PbB2ZrS3O3 (P1) by PBEsol → formation energy per atom -1.63 eV/atom
Ti4C3N (Pm-3m) by HSE06 → formation energy per atom -1.28 eV/atom
MgSb4O8 (P-1) by r²SCAN+D3(BJ)-ATM → formation energy per atom -1.50 eV/atom
KCaBr3 (Cmcm) by HSE06 → formation energy per atom -2.16 eV/atom
Al1 Cu2 Ti3 (P4/mmm, #123) by r²SCAN-L → formation energy per atom -0.18 eV/atom
Ir1 Pt5 (C2/m, #12) by HSE06 → formation energy per atom 0.03 eV/atom
Ga1 Hf1 Ta1 (Ima2, #46) by r²SCAN-L → formation energy per atom -0.36 eV/atom
Al1 As2 B4 Sb3 (Imm2, #44) by WC (remark: doubtful: it includes the strain energy of another functional's geometry) → formation energy per atom 0.28 eV/atom